DFT results

Task: estimate the r²SCAN on HSE06 geometries result for Nb on Hf's site next to Y on Hf's site in monoclinic HfO2 in P21/c (charge -1, spin 1/2, about C1 symmetry, nucleus: Hf with 7 O at 2.01 to 2.28 Å, 3.4 Å from the atom with the most spin).
Answer: ∫(ρ↑ − ρ↓) dV over the atom's Voronoi cell 0.008 electrons

Q: What does r²SCAN give for an In atom (bonded to 5 O at 2.07 to 2.24 Å) in amorphous In-Zn oxide (In:Zn = 5:1) (defect-free, quenched sample 4) (remark: such values missed their lab check, which had only other elements; a learned potential made the glass)?
A: The ¹¹⁵In quadrupole coupling C_Q (eQV_zz/h) is -212 MHz and the quadrupolar asymmetry is 0.75.